Crystal; Space group; Case; Theory; Remark; Result
Cd3ZnSe4; Pm; at 2 GPa; CHGNet 0.3.0 (machine-learned potential); -; lowest optical phonon at the zone centre (negative if imaginary) 10.47 cm⁻¹
SrSbFeMnO6; R3; -; PET-OMat-S (machine-learned potential); -; lowest optical phonon at the zone centre (negative if imaginary) 92.95 cm⁻¹
Cd2SeTe; P3m1; +3% biaxial strain in the (0001) plane, other dimensions held; PET-MAD-S 1.6 (machine-learned potential); -; lowest optical phonon at the zone centre (negative if imaginary) 35.58 cm⁻¹
LaScHf2O7; No. 5; -; MACE-MPA-0+D3(BJ) (machine-learned potential); -; lowest optical phonon at the zone centre (negative if imaginary) 44.37 cm⁻¹
ordered W0.5Mo0.5O3; -; two-dimensional crystal; PET-MAD-S 1.6 (machine-learned potential); -; lowest optical phonon at the zone centre (negative if imaginary) 59.11 cm⁻¹
half-Heusler NiFeSb; -; -; LDA; not the ground state; lowest optical phonon at the zone centre (negative if imaginary) 174.1 cm⁻¹
Sn3S2Se; P-3m1; -; PBE; -; lowest optical phonon at the zone centre (negative if imaginary) -46.35 cm⁻¹
Pb2SnTiO6; R3m; -; PBEsol; -; "lowest optical phonon at the zone centre (negative if imaginary) -101.0 cm⁻¹; mean electronic relative permittivity 6.755; long-wavelength refractive index (mean over directions) 2.599; birefringence (extraordinary less ordinary index) -0.032"
BaMg2Bi2; No. 164; uniaxial strain ∥ [0001]: -1.2%; PET-OMat-S (machine-learned potential); -; lowest optical phonon at the zone centre (negative if imaginary) 48.28 cm⁻¹
ordered Sn0.5Si0.5Sb; No. 123; -; MACE-MPA-0 (machine-learned potential); -; lowest optical phonon at the zone centre (negative if imaginary) 25.56 cm⁻¹
wurtzite GaAs; P63mc; +2.4% uniaxial strain along [0001]; MS2; -; lowest optical phonon at the zone centre (negative if imaginary) 58.53 cm⁻¹
Mg4TeSeS2; No. 8; -; SevenNet-l3i5 (machine-learned potential); -; lowest optical phonon at the zone centre (negative if imaginary) 51.11 cm⁻¹
hcp ruthenium; -; -; PBE; -; lowest optical phonon at the zone centre (negative if imaginary) 188.2 cm⁻¹
MoSSe; -; sheet, +2.4% uniaxial strain along a shortest lattice vector; GFN1-xTB (tight binding); -; lowest optical phonon at the zone centre (negative if imaginary) 169.6 cm⁻¹
P; Cmce; at 1 GPa; LDA; -; lowest optical phonon at the zone centre (negative if imaginary) 69.97 cm⁻¹
hexagonal lanthanum oxide; -; (0001)-plane biaxial strain: -1.6%; PET-OMat-S+D3(BJ) (machine-learned potential); -; lowest optical phonon at the zone centre (negative if imaginary) 100.7 cm⁻¹